{"compound": "CHCOH on Rh(100)", "method": "RPBE//rev-vdW-DF2", "remark": "the same calculation in rev-vdW-DF2 missed its lab check", "adsorbate binding energy (negative = attractive) [eV]": -3.09, "energy of formation from CH4(g), H2O(g) and H2(g) [eV]": 2.55}